Within r²SCAN, an O vacancy near the interface of SiO2 on Si(001) (model 3) (0.4 Å into the amorphous SiO2 from interface 1) (remark: one site in one model; a metastable level in HSE06; the same calculation in HSE06 missed its lab check) is found to have a transition level above valence band of Si (+2/+1) of 0.01 eV.
An O atom (bonded to 1 Ga and 3 Zn at 1.88 to 2.10 Å) in amorphous Ga-Zn oxide (Ga:Zn = 1:2) (defect-free, quenched sample 7) was studied in r²SCAN with semicore states (remark: such values missed their lab check; a learned potential made the glass), where its quadrupole coupling C_Q of ¹⁷O equals -2.33 MHz.
the reaction Co(acac)3* → Co(CH3C(O)CHC(CH2)O)(acac)2* + H* on Si-terminated CoSi2(111) precovered with 6.1 H per nm² (1.49 nm² cell, acac: acetylacetonate) was studied in harmonic transition-state theory on rev-vdW-DF2 (remark: this method missed its lab check on clean surfaces' barriers; may be too fast, as any rise to the separated fragments isn't counted), where its log10 of the forward rate constant in s⁻¹ (200 °C) equals 6.3, its log10 of the forward rate constant in s⁻¹ (300 °C) equals 7.9 and its log10 of the forward rate constant in s⁻¹ (400 °C) equals 8.9.
An O atom (bonded to 2 In and 2 Zn; 3.21 Å from the defect) at an O vacancy (charge +2; the missing O was bonded to 4 In; nearest metals In at 2.6 Å, In at 2.7 Å, In at 2.7 Å, In at 2.8 Å and Zn at 3.4 Å) in amorphous In-Zn-O with In:Zn = 1:1 was studied in r²SCAN (remark: such values missed their lab check; a learned potential made the glass; includes a lasting rearrangement of the glass), where its quadrupole coupling C_Q of ¹⁷O equals -2.51 MHz and its field-gradient asymmetry η equals 0.55.
Within r²SCAN+rVV10, the N₂O/GaAs(110) adsorption system with a bare substrate (molecular adsorption, coverage 0.74 nm⁻²) (remark: at best metastable, as a reacted form is lower in r2SCAN+rVV10) is found to have a shortest bond from adsorbate N to surface Ga of 2.48 Å, a largest change in N-O bond length on adsorption of -0.009 Å and a largest change in N-N bond length on adsorption of 0.000 Å.
A surface Ti atom (bonded to 8 Si, and to N of the adsorbate; 0.2 Å above the adsorbate-free surface's top heavy atom) beside intact adsorbed Zr(NMe2)4 on clean (001) face of TiSi₂ in the C54 structure (surface concentration Γ = 0.64 nm⁻²) was studied in RPBE ΔSCF on r²SCAN+rVV10 geometries (remark: its lab check passed, but had no case like this; the thin slab distorts; the surface is metastable, as it has a lower form; a bond of the surface opens), where its core-level Ti 2p3/2 binding-energy shift (relative to the substrate's own line) equals 0.64 eV.
Within LAK on r²SCAN geometries, a Zn atom (bonded to 4 O; to 5 O without the defect; 2.59 Å from the defect) at interstitial H (charge -1; as a hydroxyl; nearest metals Zn at 2.5 Å, Zn at 2.6 Å, Zn at 2.7 Å, Zn at 2.8 Å and Zn at 2.9 Å) in amorphous In-Zn oxide (In:Zn = 1:2) (remark: such values missed their lab check; a learned potential made the glass; it may ionize in a larger cell; metals trap two of the electrons, and in HSE06 such forms are almost never as stable as charge +1; includes a lasting rearrangement of the glass) is found to have a quadrupole coupling C_Q of ⁶⁷Zn of 22.6 MHz.
The reaction O-Mn(EtCp)* + NH3 → O-Mn(NH2)* + EtCpH (co-reactant's ligand exchange; following O-H* + Mn(EtCp)2 → O-Mn(EtCp)* + EtCpH; the grafted Mn is bonded to one O and one OH of the surface) on hydroxylated α-cristobalite SiO₂(101) with 4.9 single silanols per nm² (cell cross-section 1.63 nm² parallel to the surface) was studied in RPBE//r²SCAN+rVV10 (remark: r2SCAN+rVV10 missed its lab check on barriers; a lower path may exist), where its activation barrier (from the adsorbed state) equals 1.04 eV and its transition-state energy (relative to the separated reactants) equals 0.69 eV.